We ran r2SCAN+rVV10 on monoclinic C14H8CuN4S2 (C2/c) and found that its μ_0M_s is 0.035 T. We ran r2SCAN meta-GGA on hexagonal Ti5Co3 (P63/mcm) and found that its μ_0M_s is 0.085 T and its DOS spin polarization at E_F is 8 %. We ran r2SCAN meta-GGA on hexagonal La15FeGe9 (P63mc) and found that its μ_0M_s is 0.020 T and its DOS spin polarization at E_F is 11 %. We ran r2SCAN meta-GGA on cubic CoTeSe (P213) and found that its μ_0M_s is 0.20 T and its DOS spin polarization at E_F is 94 %. When hexagonal K6TaAs4 (P63mc) is calculated with r2SCAN+rVV10, the μ_0M_s is 0.031 T and the DOS spin polarization at E_F is -99 %. We ran r2SCAN meta-GGA on orthorhombic YSc3 (Pmm2) and found that its μ_0M_s is 0.30 T and its DOS spin polarization at E_F is -13 %. When triclinic Tl2HgUBr6 (P1) is calculated with r2SCAN+U, the μ_0M_s is 0.056 T. We ran r2SCAN meta-GGA on KTcF6 (Fm-3m) and found that its μ_0M_s is 0.13 T. We ran r2SCAN+U+rVV10 on monoclinic FrMoCl6 (C2/c) and found that its μ_0M_s is 0.051 T. When monoclinic Eu3Os2O10 (C2/m) is calculated with r2SCAN meta-GGA, the μ_0M_s is 1.18 T and the DOS spin polarization at E_F is 99 %. When Sc2S (P4/nmm) is calculated with r2SCAN meta-GGA, the μ_0M_s is 0.071 T and the DOS spin polarization at E_F is 11 %. When orthorhombic Y3CrC3 (Cmcm) is calculated with r2SCAN meta-GGA, the μ_0M_s is 0.060 T and the DOS spin polarization at E_F is 22 %. When Mn3Co4Al (I4/mmm) is calculated with r2SCAN meta-GGA, the μ_0M_s is 1.54 T and the DOS spin polarization at E_F is 89 %. We ran r2SCAN meta-GGA on cubic Ti3V (Fm-3m) and found that its μ_0M_s is 0.044 T and its DOS spin polarization at E_F is -41 %. When ScHfCu2 (P4/mmm) is calculated with r2SCAN meta-GGA, the μ_0M_s is 0.061 T and the DOS spin polarization at E_F is 15 %. We ran r2SCAN meta-GGA on rhombohedral Pu2Os3Si (R-3m) and found that its μ_0M_s is 0.89 T and its DOS spin polarization at E_F is 60 %.